Calculated properties

TASK run on Ga₂SiSe (I4̄2d, tetragonal) finished: direction-averaged hole mass mh (harmonic mean) = 0.243 m₀
rVV10 run on ZrSn2S2Se4 (P3m1), +2.4% uniaxial strain along [0001] finished: calculated band gap = 0.4 eV
LDA run on SnGeSeTe (Pmn2₁, orthorhombic) finished: V/N = 26 Å^3/atom
HISS run on SrPdAl₃ (I4mm, tetragonal), [001]–[110] shear strain: +1.12% (remark: without LO-TO splitting) finished: top zone-centre optical mode = 290 cm-1
HSE06 run on Cd₄HgZnTe₆ (P3m1, trigonal) finished: calculated band gap = 1.1 eV
r2SCAN run on delafossite AgInO₂ (R3̄m, rhombohedral) finished: average lattice thermal conductivity at 300 K = 21.55 W m⁻¹ K⁻¹, direction-averaged lattice contribution to the thermal conductivity at 300 K with every element isotopically pure = 21.65 W m⁻¹ K⁻¹
SevenNet-0 (machine-learned potential) run on ZrNb₂Si₂C₅ (P3m1, trigonal) finished: V/N = 13 Å^3/atom
r2SCAN+D3(BJ)-ATM run on Ti₃Zn₂CuGa₆ (C2/m, monoclinic) finished: average DOS within approximately ±0.4 eV of the Fermi level = 0.300 states/eV per atom
r2SCAN run on Ba2BN2Cl (R-3m) finished: V/N = 24 Å^3/atom
HSE06+D3 run on ScHBrI (P6₃mc, hexagonal), with the lattice vectors of YHBrI finished: calculated band gap = 3.2 eV
PBEsol run on CaNi₄S₆O₂ (R3̄m, rhombohedral) finished: density = 3.500 g/cm³, mean nearest-neighbour distance = 2.177 angstrom, a = 6.349 angstrom, c-axis lattice parameter = 20.35 angstrom, average bond length from O to its 3 closest atoms = 1.979 angstrom, average bond length from S to its 3 closest atoms = 2.228 angstrom
LDA run on Ni3PdO4 (Fmmm) finished: calculated band gap = 0.0 eV
HSE06 run on ScCd₂BiO₆ (R3, rhombohedral) finished: calculated minimum vertical band gap = 2.632 eV
LDA (VWN) run on 1T-VSe2 (P-3m1), +3% shear strain between [1-100] and [11-20] finished: net spin moment = 0.0 μB per atom
HSE06 run on SrPdAg₄ (P6̄m2, hexagonal), (101̄0) plane strained biaxially by -1% finished: calculated band gap = 0.0 eV
r2SCAN run on Mg₂PbSe₄ (I4̄2m, tetragonal) finished: V/N = 29 Å^3/atom